First-principles data

Q: What does optB88-vdW give for Si_{Ge}^0 (site 2 of 4) in Si8CGe7 in #1 (32-atom cell)?
A: The calculated widest gap near the Fermi level is 0.459 eV and the calculated gap between filled and empty levels is 0.459 eV.